GGA-PBEsol gives an isolated sheet of BrMoTe₄ a unit cell dimension a of 6.768 Å, a b-axis length of 15.71 Å, a nearest-neighbor distance averaged over all atoms of 2.749 Å, a thickness between the outermost atoms of 4.544 Å, a shortest Te–X distance (X in the first shell) of 2.694 Å and a distance from tellurium to the furthest atom in its first coordination sphere of 2.934 Å. GGA-PBE gives ordered Zr₀.₆Ti₀.₄N in C2/m, monoclinic ((100)-plane biaxial strain: -1.5%) a unit cell dimension a of 9.974 Å, a b-axis length of 4.418 Å, a lattice parameter c of 6.954 Å, a crystal density of 6.653 g cm⁻³, a nearest-neighbor distance averaged over all atoms of 2.171 Å and a shortest Zr–X distance (X in the first shell) of 2.209 Å. LDA gives CN₂Ta₆ in P312, trigonal (uniaxially strained by +2.4% along [0001]) a unit cell dimension a of 5.237 Å, a lattice parameter c of 5.000 Å, a crystal density of 15.74 g cm⁻³, a nearest-neighbor distance averaged over all atoms of 2.148 Å, a shortest Ta–X distance (X in the first shell) of 2.147 Å and a distance from tantalum to the furthest atom in its first coordination sphere of 2.156 Å. PBE+D3(BJ) predicts that NbReSe₈W₂ in P3m1, trigonal has a unit cell dimension a of 3.327 Å, a lattice parameter c of 25.08 Å, a crystal density of 8.830 g cm⁻³ and a nearest-neighbor distance averaged over all atoms of 2.544 Å. Measurements on FeNi (P4/mmm) find a = 2.533, c = 3.582 Å (tetrataenite, tetraauricupride type, primitive tetragonal cell, Z=1). Measurements on FeNi (tetrataenite, P4/mmm) find a density of 8.28 g/cm³. GGA-PBEsol predicts that L10 FeNi has a unit cell dimension a of 2.467 Å, a lattice parameter c of 3.534 Å, a crystal density of 8.844 g cm⁻³, a nearest-neighbor distance averaged over all atoms of 2.467 Å, a shortest Ni–X distance (X in the first shell) of 2.467 Å and a distance from nickel to the furthest atom in its first coordination sphere of 2.483 Å. GGA-PBE predicts that C₃Ni₇Zn₅ in Pmma, orthorhombic has a unit cell dimension a of 10.20 Å, a b-axis length of 2.667 Å and a lattice parameter c of 11.94 Å. GGA-PBE predicts that ScBAs2 in Cm (-1.5% biaxial strain in the (001) plane) has a unit cell dimension a of 15.18 Å, a b-axis length of 3.395 Å, a lattice parameter c of 8.354 Å, a crystal density of 4.970 g cm⁻³, a nearest-neighbor distance averaged over all atoms of 2.229 Å and a shortest Sc–X distance (X in the first shell) of 2.504 Å. PBE+U predicts that AuO₈V₃ in P2₁/m, monoclinic has a unit cell dimension a of 6.760 Å, a b-axis length of 3.655 Å, a lattice parameter c of 12.84 Å and a conventional-cell β of 99.00 °. r²SCAN gives AlMo₃W₂ in Pm, monoclinic ((100)-plane biaxial strain: +1%) a unit cell dimension a of 2.714 Å, a b-axis length of 4.492 Å, a lattice parameter c of 7.781 Å, a crystal density of 11.95 g cm⁻³, a nearest-neighbor distance averaged over all atoms of 2.709 Å and a shortest Mo–X distance (X in the first shell) of 2.706 Å. Experiment gives unstrained As2CaGa2 (trigonal) a density of 4.793 g/cm³ (200 K, calculated from X-ray cell). GGA-PBE predicts that As₂CaGa₂ in R-3m, rhombohedral (uniaxially strained by +2% along [11-20]) has a unit cell dimension a of 4.045 Å, a lattice parameter c of 25.09 Å, a crystal density of 4.560 g cm⁻³, a nearest-neighbor distance averaged over all atoms of 2.611 Å, a shortest As–X distance (X in the first shell) of 2.547 Å and a distance from arsenic to the furthest atom in its first coordination sphere of 2.574 Å. GGA-PBE gives Co₃NiSi₄ in R3, rhombohedral ((0001)-plane biaxial strain: +1.5%) a unit cell dimension a of 6.371 Å, a lattice parameter c of 7.644 Å, a crystal density of 6.448 g cm⁻³, a nearest-neighbor distance averaged over all atoms of 2.339 Å, a shortest Ni–X distance (X in the first shell) of 2.341 Å and a distance from nickel to the furthest atom in its first coordination sphere of 2.749 Å. When GeTe (Fm-3m) is measured, a = 6.01 Å (β, rock-salt, high-temperature phase, stable above 630-700 K) and the density is 6.14 g/cm³ (halite). GGA-PBEsol gives cubic GeTe in Fm-3m, cubic a unit cell dimension a of 5.908 Å, a crystal density of 6.449 g cm⁻³ and a nearest-neighbor distance averaged over all atoms of 2.954 Å. When unstrained MnNi2Sn (L21, Fm-3m) is measured, a = 6.053 Å (298 K). GGA-PBEsol predicts that Heusler MnNi₂Sn ((111)-plane biaxial strain: -1.5%) has a unit cell dimension a of 5.927 Å, a crystal density of 9.289 g cm⁻³, a nearest-neighbor distance averaged over all atoms of 2.547 Å, a shortest Mn–X distance (X in the first shell) of 2.543 Å, a distance from manganese to the furthest atom in its first coordination sphere of 2.635 Å and a (111) out-of-plane strain of 1.185 %. GGA-PBE gives Sr2Ni2Sn in C2/c a unit cell dimension a of 10.02 Å, a b-axis length of 5.992 Å, a lattice parameter c of 8.103 Å and a conventional-cell β of 102.5 °. GGA-PBEsol predicts that GeSi₃Sn₂ in I-4m2, tetragonal (external pressure of 3 GPa) has a unit cell dimension a of 4.075 Å, a lattice parameter c of 17.33 Å, a crystal density of 4.552 g cm⁻³, a nearest-neighbor distance averaged over all atoms of 2.477 Å, a shortest Ge–X distance (X in the first shell) of 2.418 Å and a distance from germanium to the furthest atom in its first coordination sphere of 2.418 Å. r²SCAN gives LaPt3B in P6/mmm (+0.8% biaxial strain in the (0001) plane) a unit cell dimension a of 5.495 Å, a lattice parameter c of 6.746 Å, a crystal density of 13.84 g cm⁻³, a nearest-neighbor distance averaged over all atoms of 2.429 Å, a shortest Pt–X distance (X in the first shell) of 2.230 Å and a distance from platinum to the furthest atom in its first coordination sphere of 2.230 Å.